Computed values

Crystal; Symmetry; experiment; Theory; Remark; Formation energy per atom [eV per atom]
Ti4Fe2IrRh; P4/mmm, no. 123; -; PBEsol; -; -0.63
Ba2Au6In; Fm-3m, no. 225; -; PET-MAD-S 1.6 (machine-learned potential); -; -0.62
In2PSb; P-4m2, no. 115; -; optB88-vdW; doubtful: it includes the strain energy of another functional's geometry; 0.13
Sc6Ru3Pd2; Immm, no. 71; -; SevenNet-l3i5 (machine-learned potential); -; -0.66
CsCl-type InLa; -; -; r²SCAN; -; -0.65
Pb2Hg2SeTe3; P-4m2, no. 115; -; MS1; -; -0.16
Zr6PtSe2; P-62m, no. 189; -; r²SCAN+rVV10; doubtful: it includes the strain energy of another functional's geometry; -0.96
SrYZn2Ga2; P-3m1, no. 164; -; HSE06; doubtful: it includes the strain energy of another functional's geometry; -0.54
gold monosulfide (AuS); P63/mmc, no. 194; -; r²SCAN+D3(BJ); -; 0.25
AgCuHgGeTe4; Ama2, no. 40; -; HSE06; doubtful: it includes the strain energy of another functional's geometry; -0.13
Ca2HgO3; P-3m1; -; r²SCAN; -; -2.26
Nb8Pb; I4/mmm, no. 139; -; PET-OMAD-S (machine-learned potential); -; 0.08
ScAl2Ga6; P6/mmm; -; r²SCAN; -; -0.07
TaNbW2C3; R3m, no. 160; -; PBEsol; -; -0.25
alpha-magnesium pyrophosphate; -; -; r²SCAN+D3(BJ)-ATM; doubtful: it includes the strain energy of another functional's geometry; -2.80
PbSi6C3Ge4; Cm, no. 8; -; MS1; doubtful: it includes the strain energy of another functional's geometry; 0.25
Pb2AlBiO6; Fm-3m; -; SOGGA; -; -1.46
Rh5Cu2; Immm, no. 71; -; BEEF-vdW; doubtful: it includes the strain energy of another functional's geometry; 0.07
C3S8; P-1; -; r²SCAN+D3(BJ); -; 0.11
Ta4ReSe10; Cm, no. 8; -; MACE-MPA-0 (machine-learned potential); doubtful: it includes the strain energy of another functional's geometry; -0.71
ZrTi2SnS8; P3m1, no. 156; -; r²SCAN+rVV10; -; -1.38
LaTlTe2; R-3m; -; MACE-MPA-0 (machine-learned potential); -; -1.19
Fe7Cu; Fm-3m, no. 225; -; HSE06; -; 0.06
cobalt disilicide (CoSi2); I4/mcm, no. 140; CoSi2 (Fm-3m): formation enthalpy = -102.9 kJ/mol; LDA; doubtful: it includes the strain energy of another functional's geometry; -0.48
Ba5Mg; Cmmm; -; r²SCAN+SOC; -; 0.04
TaFe2B4; Immm; -; PET-OMat-S (machine-learned potential); -; -0.50
MgTi3Ru4; R-3m, no. 166; -; rMS-RPBEl; doubtful: it includes the strain energy of another functional's geometry; -0.58
MnAg5; Cmmm, no. 65; -; AM05; doubtful: it includes the strain energy of another functional's geometry; 0.15
scandium oxide (Sc2O3); C2/m, no. 12; Sc2O3 (Ia-3): formation enthalpy = -1918.8 kJ/mol (298 K); LDA; -; -3.87
Re2VS4Se2; P3m1, no. 156; -; rev-vdW-DF2; -; -0.49
Sc2CoNiO6; P21/c, no. 14; -; PBEsol; -; -2.30
CoAg3Cu4; P2/m, no. 10; -; HSE06; doubtful: it includes the strain energy of another functional's geometry; 0.13